Simulation summary

crystal, space group, system, method, result
Y3Sc2InN6, Cm, +1% biaxial strain in the (001) plane, DFT (PBEsol), calculated bandgap energy 0.42 eV
AlB2P3, Cmc21, at 16 GPa, r2SCAN meta-GGA, electronic density of states near the Fermi level (within about 0.4 eV) 0.043 states/eV per atom